Computed values

[PBEsol, with the gap widened to HSE06's] chalcopyrite CuBTe2, carriers: holes: high-frequency dielectric constant with the band gap corrected to the HSE06 value = 10.6, static dielectric constant with the band gap corrected to the HSE06 value = 10.9
[DFT (r2SCAN)] Co2O3 (cobalt(III) oxide) (space group No. 60), (0 1 0) surface plane, spin-paired calculation: E_surf = 2.39 J/m2
[hybrid DFT (HSE06)] NaLu6Sn2N9 (space group P-31m), carriers: electrons: minimum vertical separation between the two lowest conduction bands near the CBM (HSE06, up to 5 eV) = 1.27 eV, HSE06-calculated limited DOS effective mass of electrons = 0.96 m_e
[phonons at Γ and the response to a field (r2SCAN)] Ru2InGa4Al (space group Pnnm), temperature: 600, bands: hse06, carriers: holes, doping: 19: ε_s (AMSET input) = 84.0, effective polar-mode energy E_po = 19 meV
[DFT (r2SCAN)] WFeSi (space group No. 216): density ρ = 10.62 g/cm³, decomposition energy (negative if stable) = 97 meV per atom, E_coh per atom = 5.93 eV atom⁻¹
[r2SCAN, quasi-harmonic to first order] zinc-blende ZnSe (space group F-43m): mean linear thermal expansion coefficient at 300 K from r2SCAN = 7.9 ×10⁻⁶ K⁻¹, mean linear CTE (300–1000 K, r2SCAN) = 8.4 ×10⁻⁶ K⁻¹, r2SCAN-calculated mean Grüneisen constant at 300 K = 0.88, constant-volume thermal pressure coefficient at 300 K from the r2SCAN functional = 1.52 MPa/K [measured: linear thermal expansion coefficient 7.2 10⁻⁶/K (300 K), Grüneisen parameter 0.75 (high-temperature value, thermal expansion)]
[DFT (r2SCAN)] NaIO3 (sodium iodate) (space group No. 62), (0 0 1) surface plane: E_surf = 0.34 J/m2
[Meep, on r2SCAN+rVV10 with the gap of HSE06] Rb2NaIn3Te6 (space group No. 164): wire-grid PER at 248 nm = 37.4 dB, wire grid polarizer transmission (248 nm) = 43 %
[AMSET without the carriers' screening of phonons (r2SCAN's bands fitted to HSE06's, with spin-orbit coupling)] MgTe9 (space group C2), temperature: 600, bands: hse06, carriers: holes, doping: 19: hole mobility at 600 K (AMSET) = 27 cm²/(V s), hole drift mobility along the second-best axis at T = 600 K from AMSET = 31 cm²/(V s), relative contribution of polar optical phonons to hole scattering in the pure crystal at 600 K = 86 %, intrinsic hole–polar-phonon scattering rate at 600 K = 56.9 per ps, hole drift mobility μ computed using AMSET at a carrier density of 10¹⁹ cm⁻³ and 600 K = 24 cm²/(V s), AMSET-predicted p-type electrical conductivity at a carrier density of 10¹⁹ cm⁻³ and T = 600 K = 39 S/cm
[Boltzmann equation in r2SCAN+rVV10] Pt2SnSb2Te (space group No. 4), temperature: 300: mean ratio of phonon line width to phonon frequency at 300 K (DFT-BTE, r2SCAN) = 0.30 %, wave-like tunneling fraction of the lattice thermal conductivity at 300 K from the Boltzmann transport equation with r2SCAN = 0.48 %
[Boltzmann transport at a constant relaxation time (r2SCAN's bands fitted to HSE06's, with spin-orbit coupling)] MgS2 (space group No. 205), temperature: 600, bands: hse06, doping: 21: p-type Seebeck coefficient S (CRTA, p = 10²¹ cm⁻³, T = 600 K) = 137 μV K⁻¹, conductivity effective mass m*_c at 600 K for a hole concentration of 10²¹ cm⁻³ = 1.10 m_e, Fermi surface complexity factor at a hole concentration of 10²¹ cm⁻³ and 600 K = 3.8, (S²σ)_max for hole doping (CRTA, τ = 10 fs, T = 600 K) = 48.7 μW/(cm K²), p-type PF_max (best axis, 600 K, τ = 10 fs) = 48.7 μW/(cm K²), thermoelectric power factor (PF) anisotropy ratio, best/worst axis, with hole doping optimised for the best axis (T = 600 K) = 1.0
[DFT (r2SCAN)] HfGe2N4 (space group No. 164): net spin moment = 0.00 μB/atom
[DFT (PBEsol)] ScHfCu4 (space group P4/mmm): incompressibility = 132 GPa
[DFT (r2SCAN)] rock-salt TlBr (space group Fm-3m): net spin moment = 0.00 μB/atom
[GW (G₀W₀@r2SCAN)] zinc-blende gallium nitride (space group No. 216), start: r²SCAN: calculated band-gap energy = 3.29 eV [measured: band gap 3.3 eV (zincblende, 0 K, direct)]
[DFT (r2SCAN)] Cd2ZnI6 (space group No. 8): mean atomic volume = 37.2 A^3/atom
[DFT (r2SCAN)] Co3TiO8 (space group No. 71): incompressibility = 257 GPa
[hybrid DFT (HSE06)] LaSbS4 (space group No. 88): net spin moment = 0.00 μB/atom
[DFT (PBEsol)] VTc2Si (space group P4/mmm): density ρ = 8.75 g/cm³, decomposition energy (negative if stable) = 73 meV per atom, DOS at E_F = 0.57 per eV per atom
[Boltzmann equation in r2SCAN+U] FeSnO3F (space group Amm2), temperature: 300, grain: 20 (remark: without scattering by spins): directionally averaged κ_L at 300 K (BTE, r2SCAN+U) = 11.61 W/mK, lattice thermal conductivity along the least conductive direction at 300 K (BTE, r2SCAN+U) = 7.65 W/mK, κ_lat anisotropy ratio (max/min) at 300 K from BTE calculations using r2SCAN with a Hubbard U correction = 2.00, r2SCAN+U direction-averaged lattice thermal conductivity κ_L for 20 nm grains at 300 K = 5.5 W/mK
[r2SCANh] LaAsS (space group No. 62): calculated min. direct gap = 0.90 eV, density ρ = 5.62 g/cm³, decomposition energy (negative if stable) = -96 meV per atom
[DFT (r2SCAN)] Ni2Pd3 (space group No. 139): mean atomic volume = 13.3 A^3/atom
[DFT (LDA)] ReRuOs (space group No. 40): reflectivity at 58.4 nm (TDDFT) = 41.5 %, reflectivity at 30.4 nm (TDDFT) = 0.64 %, attenuation length at a wavelength of 58.4 nm from time-dependent DFT = 3.7 nm, attenuation length at a wavelength of 30.4 nm from time-dependent DFT = 24.6 nm
[AMSET without the carriers' screening of phonons (r2SCAN's bands fitted to HSE06's, with spin-orbit coupling)] ZrPtPb (space group F-43m), temperature: 900, bands: hse06, carriers: holes, doping: 19: hole mobility at 900 K (AMSET) = 41 cm²/(V s), hole drift mobility along the second-best axis at T = 900 K from AMSET = 41 cm²/(V s), relative contribution of polar optical phonons to hole scattering in the pure crystal at 900 K = 90 %, intrinsic hole–polar-phonon scattering rate at 900 K = 47.4 per ps, hole drift mobility μ computed using AMSET at a carrier density of 10¹⁹ cm⁻³ and 900 K = 37 cm²/(V s), AMSET-predicted p-type electrical conductivity at a carrier density of 10¹⁹ cm⁻³ and T = 900 K = 59 S/cm
[r2SCAN+rVV10] Rb2SnBr2F2 (space group No. 62): incompressibility = 16 GPa
[DFT (r2SCAN)] TiNb2C3 (space group No. 139): incompressibility = 296 GPa
[DFT (r2SCAN)] Fe7Ga5Al19 (space group No. 148), (3-1-21) surface plane, spin-paired calculation (remark: perhaps lowered by a distortion): E_surf = 1.54 J/m2
[DFT (r2SCAN)] AgB3O5 (space group No. 33), temperature: 300: phonon thermal conductivity κ_ph in the direction where it is highest, from the Boltzmann equation with r2SCAN at 300 K = 2.32 W/mK, isotropic average of the lattice thermal conductivity tensor at 300 K without isotopic disorder (phonon Boltzmann equation, r2SCAN meta-GGA) = 1.81 W/mK, four-phonon scattering rate of heat-carrying phonons normalized to their total rate at 300 K (Boltzmann equation, r2SCAN functional) = 13.0 %, phonon MFP at 50% of cumulative κ_L at 300 K from the Boltzmann transport equation with r2SCAN = 2.5 nm, κ_L along a at 300 K (BTE, r2SCAN) = 2.32 W/mK, κ_lat,b (300 K, BTE, r2SCAN) = 1.43 W/mK
[r2SCAN+rVV10] MgCN2 (magnesium cyanamide) (space group No. 166), (01-12) surface plane: ionization energy = 5.66 eV
[DFT (r2SCAN)] DyCuCd (space group No. 189): minimum over directions of the r2SCAN phonon-limited resistivity ρ at 300 K = 17.17 micro-ohm cm
[r2SCAN+rVV10] BiNbO4 (bismuth niobate) (space group No. 13): elastic shear modulus = 58 GPa, elastic modulus = 153 GPa
[DFT (r2SCAN)] SnGe3O8 (space group Immm): phonon thermal conductivity κ_ph in the direction where it is highest, from the Boltzmann equation with r2SCAN at 300 K = 29.41 W/mK, lattice thermal conductivity enhancement on isotopic purification at 300 K (r2SCAN) = 3.7 %